Computed values

formula, symmetry, system, method, result
Zr2Ta2C3, C2/m, +4.5% shear strain between [001] and [010], PET-OMat-S (machine-learned potential), ΔE vs. the undeformed cell 12.33 meV/atom; τ_shear 6.339 GPa
CdPd₇, #225, -1.2% biaxial strain in the (110) plane, HISS, "electronic DOS in a window of about ±0.2 eV centered on the Fermi energy 0.972 states/eV per atom; ΔE vs. the undeformed cell 2.940 meV/atom; average in-plane normal stress (+ tensile, − compressive) -2.610 GPa"